First-principles data

[r2SCAN] orthorhombic RbLuF₄ [Pmma, #51]: formation energy from the elements = -3.92 eV/atom
[r2SCAN] orthorhombic SrSn₂Se₄ [Ama2, #40]: formation energy from the elements = -0.97 eV/atom
[G0W0 from r2SCAN] KAlTiO4 [P63]: min. Eg^dir (G0W0, r2SCAN start) = 7.72 eV, lowest direct bandgap relative to the fundamental bandgap (one-shot GW from r2SCAN) = 0.00 eV
[r2SCAN, of the electrons alone, at long wavelengths] monoclinic BaGa₂Si₂O₈ [C2/c, #15]: n = 1.644, birefringence magnitude = 0.016